DFT results

Calculations on Cd4S2TeSe [Amm2, orthorhombic] with SevenNet-0 (machine-learned potential) yield a bulk elastic modulus of 43 GPa.
Calculations on ZrVSiGe [Pmm2] with PET-OMat-S (machine-learned potential) yield a bulk elastic modulus of 118 GPa.
With PBEsol, we obtain for cubic GaAs a bulk elastic modulus of 67 GPa. In the lab, it shows a bulk modulus of 74.66 GPa (298 K, isothermal).
With LDA, we obtain for Ca2PBr [P-6m2, hexagonal] a bulk elastic modulus of 40 GPa.
Calculations on BeZn3S4 [P3m1] with PET-OMAD-S (machine-learned potential) yield a bulk elastic modulus of 79 GPa.
With PET-MAD-S 1.6 (machine-learned potential), we obtain for luzonite-type Ga3InN4 a bulk elastic modulus of 175 GPa.
With PBEsol, we obtain for Sr2ZrPbO6 [Fm-3m, cubic] a bulk elastic modulus of 146 GPa.
Calculations on VTaO4 [R-3m] with PET-OMat-S+D3(BJ) (machine-learned potential) yield a bulk elastic modulus of 252 GPa.
Calculations on MgZnGa4O8 [F-43m] (on the lattice of MgZnAl4O8) with PBE yield a bulk elastic modulus of 256 GPa.
Calculations on CaMg2Sb2 [P-3m1, trigonal] with PBEsol+D3(BJ)-ATM yield a bulk elastic modulus of 47 GPa.
With SevenNet-l3i5 (machine-learned potential), we obtain for Mg2SnGeO6 [R3, rhombohedral] a bulk elastic modulus of 150 GPa.
With PBEsol, we obtain for CuAl3 [Pm-3m, cubic] a bulk elastic modulus of 101 GPa.